β-ZrF4(100) with one extra ZrF4 unit, ligand transfer F* + AlCl(CH3)2 → Cl* + AlF(CH3)2, which hands Cl to the added Zr atom (originally bonded to 6 F; already with 1 Cl in place of as many F), lateral cell area of 1.54 nm² by transition-state theory on r²SCAN+rVV10 (remark: this method missed its lab check on barriers; a lower path may exist; the products lie above the transition state) -> log10 of the gas-surface reaction rate per open site in s⁻¹ at 1 Torr and 350 °C, gas phase as the initial state 4.2, log10 of the first-order rate constant in s⁻¹ for reaction of the adsorbed reactant at 150 °C 1.5, log10 of the first-order rate constant in s⁻¹ for reaction of the adsorbed reactant at 250 °C 3.6, log10 of the first-order rate constant in s⁻¹ for reaction of the adsorbed reactant at 350 °C 5.1
Br-terminated Si(100)-(2×1) (one Br per dimer atom), etch step (*Si)2(*SiBr)SiBr + NH3(g) → (*Si)2(*SiBr)Si(NH2) + HBr(g) (NH3 replacing Br), periodic slab with a lateral area of 1.18 nm² by transition-state theory on r²SCAN+rVV10 (remark: this method missed its lab check on barriers; the products lie above the transition state) -> log10 of the elementary-step rate per free surface site in s⁻¹ from the gas at p = 1 Torr and T = 25 °C -0.6, log10 of the elementary-step rate per free surface site in s⁻¹ from the gas at p = 1 Torr and T = 250 °C 0.7, log10 of the elementary-step rate per free surface site in s⁻¹ from the gas at p = 1 Torr and T = 600 °C 1.5, base-10 logarithm of the first-order rate constant in s⁻¹ for reaction of the adsorbed reactant at 25 °C 5.0, base-10 logarithm of the first-order rate constant in s⁻¹ for reaction of the adsorbed reactant at 250 °C 7.2
monolayer WSe2, etch step ClF3(g) → ClF2 (near the surface, with no covalent bond to it) + F (on 1 Se), where the ClF2 is held as an anion (ClF3 breaking its Cl-F bond), periodic slab with a lateral area of 1.51 nm² by transition-state theory on RPBE//r²SCAN+rVV10 (remark: not checked against measurements) -> log10 of the elementary-step rate per free surface site in s⁻¹ from the gas at p = 1 Torr and T = 25 °C 1.0, log10 of the elementary-step rate per free surface site in s⁻¹ from the gas at p = 1 Torr and T = 250 °C 1.5, log10 of the elementary-step rate per free surface site in s⁻¹ from the gas at p = 1 Torr and T = 600 °C 2.0
(111)-oriented germanium in which every top surface atom carries one H atom, etch step (*Ge)GeH3 + HCl(g) → *GeH + GeH3Cl(g) (HCl breaking the last Ge-Ge back bond), periodic slab with a lateral area of 1.25 nm² by transition-state theory on rev-vdW-DF2//r²SCAN+rVV10 (remark: r2SCAN+rVV10 missed its lab check on barriers) -> log10 of the elementary-step rate per free surface site in s⁻¹ from the gas at p = 1 Torr and T = 25 °C -19.7, log10 of the elementary-step rate per free surface site in s⁻¹ from the gas at p = 1 Torr and T = 250 °C -10.3, log10 of the elementary-step rate per free surface site in s⁻¹ from the gas at p = 1 Torr and T = 600 °C -5.1, base-10 logarithm of the first-order rate constant in s⁻¹ for reaction of the adsorbed reactant at 25 °C -13.8
InGaZnO4 (amorphous, OH coverage 6.9 nm⁻²), reaction O-H* + SiH2Cl2 → O-SiH2Cl* + HCl (first ligand exchange), periodic cell with a 1.16 nm² cross section by transition-state theory on RPBE//r²SCAN+rVV10 (remark: r2SCAN+rVV10 missed its lab check on barriers; a higher saddle may lie on the way; one patch of a glass that a learned potential made) -> common logarithm of the reaction rate in s⁻¹ per open site under 1 Torr of reactant gas at 100 °C -4.5, common logarithm of the reaction rate in s⁻¹ per open site under 1 Torr of reactant gas at 200 °C -3.3, common logarithm of the reaction rate in s⁻¹ per open site under 1 Torr of reactant gas at 300 °C -2.6, common logarithm of the reaction rate in s⁻¹ per open site under 1 Torr of reactant gas at 400 °C -2.0
H-terminated Ge(001)-(2×1), reaction SnH4(g) + H* → SnH3* + H2(g) (exchange with a surface group; the two bonds swap partners) at a surface Sn atom next to Ge, 2.56 nm² slab cell by transition-state theory on r²SCAN+rVV10 (remark: not checked against measurements) -> common logarithm of the barrier-crossing frequency per free site, in s⁻¹, from the gas at 1 Torr and 300 °C -6.6, common logarithm of the barrier-crossing frequency per free site, in s⁻¹, from the gas at 1 Torr and 400 °C -5.1, common logarithm of the barrier-crossing frequency per free site, in s⁻¹, from the gas at 1 Torr and 500 °C -4.1, log₁₀ of the first-order rate constant for reaction from the adsorbed state, in s⁻¹, at 300 °C 1.4, log₁₀ of the first-order rate constant for reaction from the adsorbed state, in s⁻¹, at 400 °C 3.0, log₁₀ of the first-order rate constant for reaction from the adsorbed state, in s⁻¹, at 500 °C 4.2
unpassivated InP(110) surface, etch step *PH + HCl(g) → Cl (on 1 In) + *PH-H (HCl splitting its H-Cl bond; once the site has reacted with 1 HCl), periodic slab with a lateral area of 1.47 nm² by transition-state theory on rev-vdW-DF2//r²SCAN+rVV10 (remark: not checked against measurements; a barrierless path may exist) -> log10 of the elementary-step rate per free surface site in s⁻¹ from the gas at p = 1 Torr and T = 250 °C 3.5, log10 of the elementary-step rate per free surface site in s⁻¹ from the gas at p = 1 Torr and T = 600 °C 3.4, base-10 logarithm of the first-order rate constant in s⁻¹ for reaction of the adsorbed reactant at 25 °C 0.3, base-10 logarithm of the first-order rate constant in s⁻¹ for reaction of the adsorbed reactant at 250 °C 5.8, base-10 logarithm of the first-order rate constant in s⁻¹ for reaction of the adsorbed reactant at 600 °C 8.8
alpha-cristobalite SiO2 (101) surface, single silanol coverage 4.9 /nm², reaction O-Mo(NtBu)2(NMe2)* + H2O → O-Mo(NtBu)(NHtBu)(NMe2)(OH)* (addition across a double bond; following O-H* + Mo(NtBu)2(NMe2)2 → O-Mo(NtBu)2(NMe2)* + HNMe2; the grafted Mo is bonded to one O of the surface), 1.63 nm² slab cell by transition-state theory on HSE06-D3(BJ)//r²SCAN+rVV10 (remark: not checked against measurements) -> common logarithm of the barrier-crossing frequency per free site, in s⁻¹, from the gas at 1 Torr and 100 °C 1.8, common logarithm of the barrier-crossing frequency per free site, in s⁻¹, from the gas at 1 Torr and 200 °C 1.8, common logarithm of the barrier-crossing frequency per free site, in s⁻¹, from the gas at 1 Torr and 300 °C 1.8, common logarithm of the barrier-crossing frequency per free site, in s⁻¹, from the gas at 1 Torr and 400 °C 1.8, log₁₀ of the first-order rate constant for reaction from the adsorbed state, in s⁻¹, at 100 °C 4.1, log₁₀ of the first-order rate constant for reaction from the adsorbed state, in s⁻¹, at 200 °C 5.9
NH2/NH-terminated β-Si3N4(0001) (6.0 and 6.0 nm⁻², respectively), reaction B-N-H* + AlMe3 → B-N-AlMe2* + CH4 (next cycle's ligand exchange; following N-H* + BCl3 → N-BCl2* + HCl and then N-BCl2* + NH3 → N-BCl(NH2)* + HCl and then N-BCl(NH2)* + NH3 → N-B(NH2)2* + HCl; the grafted B is bonded to one NH of the surface), periodic cell with a 1.50 nm² cross section by transition-state theory on RPBE//r²SCAN+rVV10 (remark: r2SCAN+rVV10 missed its lab check on barriers) -> common logarithm of the reaction rate in s⁻¹ per open site under 1 Torr of reactant gas at 200 °C -8.4, common logarithm of the reaction rate in s⁻¹ per open site under 1 Torr of reactant gas at 300 °C -7.1, common logarithm of the reaction rate in s⁻¹ per open site under 1 Torr of reactant gas at 400 °C -6.2, log10 of the first-order rate constant in s⁻¹ for barrier crossing from the adsorbed state at 100 °C -2.3, log10 of the first-order rate constant in s⁻¹ for barrier crossing from the adsorbed state at 200 °C 1.0, log10 of the first-order rate constant in s⁻¹ for barrier crossing from the adsorbed state at 300 °C 3.1
otherwise H-covered 3C-SiC(001)-2×1, reaction SiF4(g) → SiF3* + F* (dissociative adsorption) at the two atoms of one dimer (bare Si and bare Si), 1.52 nm² cell by transition-state theory on RPBE//r²SCAN+rVV10 (remark: r2SCAN+rVV10 missed its lab check on barriers) -> common logarithm of the barrier-crossing frequency per free site, in s⁻¹, from the gas at 1 Torr and 1100 °C 0.1, common logarithm of the barrier-crossing frequency per free site, in s⁻¹, from the gas at 1 Torr and 1350 °C 0.5, common logarithm of the barrier-crossing frequency per free site, in s⁻¹, from the gas at 1 Torr and 1600 °C 0.9
hydroxylated α-Al2O3(0001) surface bearing 15.3 bridging OH per nm², reaction O-H* + Si3H8 → O-SiH2(SiH3)* + SiH4 (first ligand exchange), periodic cell with a 1.37 nm² cross section by transition-state theory on rev-vdW-DF2//r²SCAN+rVV10 (remark: r2SCAN+rVV10 missed its lab check on barriers) -> common logarithm of the reaction rate in s⁻¹ per open site under 1 Torr of reactant gas at 100 °C -13.1, common logarithm of the reaction rate in s⁻¹ per open site under 1 Torr of reactant gas at 200 °C -10.4, common logarithm of the reaction rate in s⁻¹ per open site under 1 Torr of reactant gas at 300 °C -8.6, common logarithm of the reaction rate in s⁻¹ per open site under 1 Torr of reactant gas at 400 °C -7.3, log10 of the first-order rate constant in s⁻¹ for barrier crossing from the adsorbed state at 100 °C -6.9, log10 of the first-order rate constant in s⁻¹ for barrier crossing from the adsorbed state at 200 °C -2.9
WO3(001) (monoclinic phase, bare surface), etch step COF2(g) → COF (on 1 O) + F (on 1 W) (COF2 breaking its C-F bond), lateral cell area of 1.08 nm² by transition-state theory on r²SCAN+rVV10 (remark: not checked against measurements) -> log10 of the gas-surface reaction rate per open site in s⁻¹ at 1 Torr and 250 °C, gas phase as the initial state -2.3, log10 of the gas-surface reaction rate per open site in s⁻¹ at 1 Torr and 600 °C, gas phase as the initial state -1.1, log10 of the first-order rate constant in s⁻¹ for reaction of the adsorbed reactant at 25 °C -5.2, log10 of the first-order rate constant in s⁻¹ for reaction of the adsorbed reactant at 250 °C 2.1, log10 of the first-order rate constant in s⁻¹ for reaction of the adsorbed reactant at 600 °C 6.0
clean Ag(111) slab, etch step CHF3(g) → CHF2 (on 1 Ag) + F (on 3 Ag) (CHF3 breaking its C-F bond), lateral cell area of 1.15 nm² by transition-state theory on RPBE//r²SCAN+rVV10 (remark: not checked against measurements) -> log10 of the gas-surface reaction rate per open site in s⁻¹ at 1 Torr and 25 °C, gas phase as the initial state -33.5, log10 of the gas-surface reaction rate per open site in s⁻¹ at 1 Torr and 250 °C, gas phase as the initial state -17.4, log10 of the gas-surface reaction rate per open site in s⁻¹ at 1 Torr and 600 °C, gas phase as the initial state -8.6
(100) LiF surface, ligand transfer F* + SiBr4 → Br* + SiFBr3, which hands Br to a top Li atom (originally bonded to 5 F), lateral cell area of 1.18 nm² by transition-state theory on rev-vdW-DF2//r²SCAN+rVV10 (remark: r2SCAN+rVV10 missed its lab check on barriers; the saddle may be that of another motion) -> log10 of the gas-surface reaction rate per open site in s⁻¹ at 1 Torr and 150 °C, gas phase as the initial state -7.6, log10 of the gas-surface reaction rate per open site in s⁻¹ at 1 Torr and 250 °C, gas phase as the initial state -6.1, log10 of the gas-surface reaction rate per open site in s⁻¹ at 1 Torr and 350 °C, gas phase as the initial state -5.0, log10 of the first-order rate constant in s⁻¹ for reaction of the adsorbed reactant at 150 °C 0.9, log10 of the first-order rate constant in s⁻¹ for reaction of the adsorbed reactant at 250 °C 3.1, log10 of the first-order rate constant in s⁻¹ for reaction of the adsorbed reactant at 350 °C 4.5
amorphous Si2N2O with 1.7 NH2, 3.4 OH and 3.4 NH per nm², etch step (*N)(*O)2Si(NH2) + H2O(g) → (*N)(*O)2Si(OH) + NH3(g) (H2O replacing NH2), at the Si that starts bonded to O at 1.63, O at 1.64, N at 1.71 and N at 1.72 Å, whose 1.71 Å bond breaks, 1.18 nm² cell by transition-state theory on r²SCAN+rVV10 (remark: this method missed its lab check on barriers; its edge-sharing tetrahedra may be unusually reactive; one patch of a glass that a learned potential made; one site of one small amorphous model; the surface is metastable, as it has a lower form) -> log10 of the elementary-step rate per free surface site in s⁻¹ from the gas at p = 1 Torr and T = 250 °C -2.8, log10 of the elementary-step rate per free surface site in s⁻¹ from the gas at p = 1 Torr and T = 600 °C -1.0, base-10 logarithm of the first-order rate constant in s⁻¹ for reaction of the adsorbed reactant at 25 °C -8.7, base-10 logarithm of the first-order rate constant in s⁻¹ for reaction of the adsorbed reactant at 250 °C 0.6, base-10 logarithm of the first-order rate constant in s⁻¹ for reaction of the adsorbed reactant at 600 °C 5.5
clean (2×2)-reconstructed InAs(111)B surface, reaction Si2H6(g) → SiH3* + SiH3* (dissociative adsorption) at two atoms of one trimer (bare As and bare As), 1.92 nm² slab cell by transition-state theory on RPBE//r²SCAN+rVV10 (remark: r2SCAN+rVV10 missed its lab check on barriers) -> common logarithm of the barrier-crossing frequency per free site, in s⁻¹, from the gas at 1 Torr and 400 °C -12.2, common logarithm of the barrier-crossing frequency per free site, in s⁻¹, from the gas at 1 Torr and 550 °C -9.5, common logarithm of the barrier-crossing frequency per free site, in s⁻¹, from the gas at 1 Torr and 700 °C -7.5
H-terminated Si(001)-(2×1), reaction CH3(g) + H* → CH4(g) (abstraction by a radical) at a surface Ge atom next to Si, periodic cell with a 2.36 nm² cross section by transition-state theory on HSE06-D3(BJ)//r²SCAN+rVV10 with a ωB97M-V cluster correction (remark: r2SCAN+rVV10 missed its lab check on barriers) -> common logarithm of the reaction rate in s⁻¹ per open site under 1 Torr of reactant gas at 400 °C 4.1, common logarithm of the reaction rate in s⁻¹ per open site under 1 Torr of reactant gas at 600 °C 4.3, common logarithm of the reaction rate in s⁻¹ per open site under 1 Torr of reactant gas at 800 °C 4.4, common logarithm of the reaction rate in s⁻¹ per open site under 1 Torr of reactant gas at 1000 °C 4.5
otherwise adsorbate-free GaSb(110) surface, reaction H2(g) + Cl* → H* + HCl(g) (exchange with a surface group; the molecule's H atom bonds to the surface group's Cl atom, and the rest of the molecule stays on the surface) at a surface Ga atom, with an H-terminated Sb neighbour, 1.58 nm² supercell by transition-state theory on r²SCAN+rVV10 (remark: not checked against measurements; the products lie above the transition state) -> common logarithm of the barrier-crossing frequency per free site, in s⁻¹, from the gas at 1 Torr and 400 °C -2.9, common logarithm of the barrier-crossing frequency per free site, in s⁻¹, from the gas at 1 Torr and 550 °C -1.8, common logarithm of the barrier-crossing frequency per free site, in s⁻¹, from the gas at 1 Torr and 700 °C -1.0
uncovered MgO(100) surface, reaction Si2Cl6 → SiCl3* + SiCl3* (dissociative adsorption; SiCl3 = trichlorosilyl), 1.41 nm² slab cell by transition-state theory on RPBE//r²SCAN+rVV10 (remark: r2SCAN+rVV10 missed its lab check on barriers) -> common logarithm of the barrier-crossing frequency per free site, in s⁻¹, from the gas at 1 Torr and 300 °C -14.4, common logarithm of the barrier-crossing frequency per free site, in s⁻¹, from the gas at 1 Torr and 400 °C -12.2
otherwise adsorbate-free AlN(10-10) surface, reaction H2O(g) + Cl* → OH* + HCl(g) (exchange with a surface group; the molecule's H atom bonds to the surface group's Cl atom, and the rest of the molecule stays on the surface) at a surface Al atom, with an H-terminated N neighbour, 1.23 nm² supercell by transition-state theory on ωB97M-V//r²SCAN+rVV10 (remark: not checked against measurements; a barrierless path may exist; the products lie above the transition state; the saddle may be that of another motion) -> common logarithm of the barrier-crossing frequency per free site, in s⁻¹, from the gas at 1 Torr and 1100 °C 2.0, common logarithm of the barrier-crossing frequency per free site, in s⁻¹, from the gas at 1 Torr and 1350 °C 2.2, common logarithm of the barrier-crossing frequency per free site, in s⁻¹, from the gas at 1 Torr and 1600 °C 2.4
GaN(10-10), with one F on each top Ga and one H on each top N, etch step *GaF + *NH + HF(g) → *GaF-F + *NH-H (HF splitting its H-F bond over GaF and NH), 0.99 nm² cell by transition-state theory on rev-vdW-DF2//r²SCAN+rVV10 (remark: not checked against measurements) -> log10 of the elementary-step rate per free surface site in s⁻¹ from the gas at p = 1 Torr and T = 25 °C -17.4, log10 of the elementary-step rate per free surface site in s⁻¹ from the gas at p = 1 Torr and T = 250 °C -9.0, log10 of the elementary-step rate per free surface site in s⁻¹ from the gas at p = 1 Torr and T = 600 °C -4.4, base-10 logarithm of the first-order rate constant in s⁻¹ for reaction of the adsorbed reactant at 25 °C -15.3, base-10 logarithm of the first-order rate constant in s⁻¹ for reaction of the adsorbed reactant at 250 °C -3.5, base-10 logarithm of the first-order rate constant in s⁻¹ for reaction of the adsorbed reactant at 600 °C 2.7
bare anatase TiO2(101), ligand transfer O* + CF4 → O-CF3* + F*, which hands F to a top Ti atom (originally bonded to 5 O), lateral cell area of 1.55 nm² by transition-state theory on RPBE//r²SCAN+rVV10 (remark: not checked against measurements) -> log10 of the gas-surface reaction rate per open site in s⁻¹ at 1 Torr and 150 °C, gas phase as the initial state -30.2, log10 of the gas-surface reaction rate per open site in s⁻¹ at 1 Torr and 250 °C, gas phase as the initial state -23.9, log10 of the gas-surface reaction rate per open site in s⁻¹ at 1 Torr and 350 °C, gas phase as the initial state -19.7
bare InSb(110), reaction H2O(g) → OH* + H* (dissociative adsorption; OH goes to the In atom and H to the Sb atom) at two bonded surface atoms (bare In and bare Sb), 1.80 nm² slab cell by transition-state theory on rev-vdW-DF2//r²SCAN+rVV10 (remark: r2SCAN+rVV10 missed its lab check on barriers) -> common logarithm of the barrier-crossing frequency per free site, in s⁻¹, from the gas at 1 Torr and 300 °C -4.2, common logarithm of the barrier-crossing frequency per free site, in s⁻¹, from the gas at 1 Torr and 400 °C -3.1, common logarithm of the barrier-crossing frequency per free site, in s⁻¹, from the gas at 1 Torr and 500 °C -2.3, log₁₀ of the first-order rate constant for reaction from the adsorbed state, in s⁻¹, at 300 °C 0.9, log₁₀ of the first-order rate constant for reaction from the adsorbed state, in s⁻¹, at 400 °C 2.6, log₁₀ of the first-order rate constant for reaction from the adsorbed state, in s⁻¹, at 500 °C 4.0
(0001) LaF3 surface, ligand transfer F* + Al(CH3)3 → CH3* + AlF(CH3)2, which hands CH3 to a top La atom (originally bonded to 9 F; already with 1 CH3 in place of as many F), lateral cell area of 1.33 nm² by transition-state theory on HSE06-D3(BJ)//r²SCAN+rVV10 (remark: r2SCAN+rVV10 missed its lab check on barriers; a higher saddle may lie on the way; a lower path may exist; the products lie above the transition state) -> log10 of the gas-surface reaction rate per open site in s⁻¹ at 1 Torr and 350 °C, gas phase as the initial state -2.6, log10 of the first-order rate constant in s⁻¹ for reaction of the adsorbed reactant at 150 °C -7.0, log10 of the first-order rate constant in s⁻¹ for reaction of the adsorbed reactant at 250 °C -3.2, log10 of the first-order rate constant in s⁻¹ for reaction of the adsorbed reactant at 350 °C -0.6